TaPt2S3Se3 (Cm) by rVV10 -> energy of formation -0.53 eV/atom
GdInO3 (gadolinium indate) (#185) by HSE06 hybrid DFT (remark: doubtful: it includes the strain energy of another functional's geometry) -> energy of formation -2.65 eV/atom
Sn2Au7PdSr4Ge6 (#121) by PET-OMAD-S (machine-learned potential) -> energy of formation -0.57 eV/atom
Hf3Se4Te2 (C2/m), sheet, 1 layer by TM (remark: doubtful: it includes the strain energy of another functional's geometry) -> energy of formation -1.15 eV/atom